Simulation summary

monoclinic IInTe (P21/c, monoclinic)
functional: HSE06
calculated direct band gap: 2.41 eV